Calculated properties

AM05 gives Ge1 N4 Sn1 Zn2 in Pc, #7 (remark: doubtful: it includes the strain energy of another functional's geometry) a mixing enthalpy with respect to Pna21 ZnGeN2 and Pna21 ZnSnN2 of 5.999 meV atom⁻¹.